First-principles data

[r2SCAN] Co substituting for Si at the coincidence interface of B20 CoSi(001) with TiN(001), minimum-energy site, 1 antisite/0.77 nm², supercell matching 4:9 surface cells, rotation θ = 0°, ε(TiN) = -2.4%, -2.4% (remark: an idealized interface, with no sites tried inside the TiN; the host has moments that may be an artifact; the interface was relaxed in a higher electronic state): shortest Co-N distance from the antisite atom = 2.00 Å, shortest Co-Co distance from the antisite atom = 2.45 Å, shortest Co-Si distance from the antisite atom = 2.62 Å, shortest Co-Ti distance from the antisite atom = 2.66 Å, Bader charge of the Co antisite atom = 0.01 e, Hirshfeld magnetic moment of the Co antisite atom = 1.44 μB